First-principles data

According to AM05, W2HfN in P4/nmm, No. 129 (on the lattice of HfTa2N) has a DOS within ~0.2 eV of EF of 0.553 states/eV per atom. At the r2SCAN meta-GGA level, Ga7In2 in P-31m, No. 162 (remark: doubtful) shows a DOS within ~0.2 eV of EF of 0.313 states/eV per atom. At the HSEsol+SOC level, Cd4Sb2Te in I4/mmm, No. 139 shows a DOS within ~0.2 eV of EF of 0.411 states/eV per atom. According to LAK, Al3CoRh2 in P4/mmm, No. 123 has a DOS within ~0.2 eV of EF of 0.236 states/eV per atom, a spin polarization near the Fermi level of 40.75 % and a largest single-site spin moment (m_max) of 0.881 Bohr magnetons. According to DFT-LDA, Fe3MnSi4 in R3, No. 146 has a DOS within ~0.2 eV of EF of 0.863 states/eV per atom, a spin polarization near the Fermi level of -10.83 % and a largest single-site spin moment (m_max) of 0.316 Bohr magnetons. According to DFT (PBEsol), FeIn2 in Fddd (remark: not the ground state) has a DOS within ~0.2 eV of EF of 0.903 states/eV per atom, a spin polarization near the Fermi level of -53.20 % and a largest single-site spin moment (m_max) of 2.112 Bohr magnetons. According to r2SCAN meta-GGA, ZrNb2Ti3Ge2Si in Amm2 has a DOS within ~0.2 eV of EF of 0.310 states/eV per atom. According to MS2, W3V in Immm, No. 71 (-2.4% biaxial strain in the (010) plane) has a DOS within ~0.2 eV of EF of 0.411 states/eV per atom and an average Fermi velocity of 7.159 10⁵ m/s.